* Ni3 Pd1 Pt1 Zr1 in No. 160: SevenNet-l3i5 (machine-learned potential) (remark: doubtful: the cell and its end members may not have kept one structure) mixing enthalpy with respect to F-43m ZrPtNi4 and F-43m ZrPtPd4 20.90 meV/atom